{"formula": "NbFeZn2", "sg": "P4/mmm", "case": "(110) surface, 7.7 Å film", "xc": "MACE-MPA-0 (machine-learned potential)", "surface energy γ [J/m^2]": 1.52}